Simulation summary

Crystal, Symmetry, Case, Functional, Mean-field Curie temperature from disordered spins [K]
Er₂Fe₁₄Co₃, R3̄m, transition: Curie, r2SCAN disordered spins, 2388